carbon dioxide-V | DFT-LDA | bulk modulus: 161 GPa [experiment: bulk modulus = 136 GPa (V (partially collapsed β-cristobalite), EOS fit to 8-65 GPa data, XRD equation of state)]
PbCs2Br4 [C2/m, monoclinic] | PET-MAD-S 1.6 (machine-learned potential) | bulk modulus: 16 GPa
In4AuNi2 [R-3m, rhombohedral] | SevenNet-0 (machine-learned potential) | bulk modulus: 81 GPa
Al2Ni [Fm-3m, cubic] | DFT (PBEsol) | bulk modulus: 121 GPa
In3AgAs2S2 [P-4m2, tetragonal] | vdW-DF-C09 | bulk modulus: 57 GPa
InZr3N [Pm-3m, cubic] | PET-OMAD-S (machine-learned potential) | bulk modulus: 133 GPa
AgScMg2 [I4/mmm, tetragonal] | PET-OMat-S (machine-learned potential) | bulk modulus: 52 GPa
Ag3RhSr4 [R-3m, rhombohedral], constrained to the Ca4RhAg3 lattice | PET-MAD-S 1.6 (machine-learned potential) | bulk modulus: 70 GPa
TiCrSiC3 [P3m1, trigonal], constrained to the WTiSiC3 lattice | DFT (r2SCAN) | bulk modulus: 154 GPa
Al3GaP3Sb [R3m, rhombohedral] | DFT (r2SCAN) | bulk modulus: 78 GPa
BaSrIn4O8 [P1] | MACE-MPA-0 (machine-learned potential) | bulk modulus: 76 GPa
IrTaGe [P-42m, tetragonal] | DFT (PBEsol) | bulk modulus: 198 GPa
Ca2HfFeO6 [Fm-3m] | DFT (PBEsol) | bulk modulus: 194 GPa
Ir2RuTi [P4/mmm, tetragonal] | DFT (r2SCAN) | bulk modulus: 303 GPa
Ag5Ti2 [R-3m, rhombohedral] | MACE-MPA-0 (machine-learned potential) | bulk modulus: 88 GPa
MgTaPt6 [P4/mmm] | EAM (force field) | bulk modulus: 182 GPa
GaCu3 [Fm-3m, cubic], constrained to the Co3Ga lattice | DFT (PBEsol) | bulk modulus: 233 GPa
Nb2SeS [Cm, monoclinic] | SevenNet-l3i5 (machine-learned potential) | bulk modulus: 138 GPa
CdMnSc2C [P4/mmm, tetragonal] | PET-OMat-S (machine-learned potential) (remark: not the ground state) | bulk modulus: 104 GPa
GeSi4 [I41/amd, tetragonal] | PET-MAD-S 1.6 (machine-learned potential) | bulk modulus: 84 GPa
SnAgZr [P-62m, hexagonal] | hybrid DFT (HSE06) | bulk modulus: 106 GPa
Cd2SrAs2 [P-3m1, trigonal] | MACE-MPA-0 (machine-learned potential) | bulk modulus: 48 GPa
CoRh5 [P-3m1, trigonal] | rVV10 | bulk modulus: 231 GPa
Pb3MnS2Te2 [R-3m, rhombohedral] | PET-OMat-S (machine-learned potential) | bulk modulus: 47 GPa